DFT results

crystal & space group & theory & result \\
\hline
ordered Mg$_{0.8}$Zn$_{0.2}$In & P$\bar{1}$ & DFT (r2SCAN) & elastic constant (C45) -1.0 GPa; elastic constant (C46) -1.9 GPa; elastic constant (C56) -3.2 GPa \\
AgPO$_3$ & P2$_1$/c & DFT (r2SCAN) & energy above hull 14 meV/atom; cohesive energy 4.65 eV/atom; density 4.69 g/cm³ \\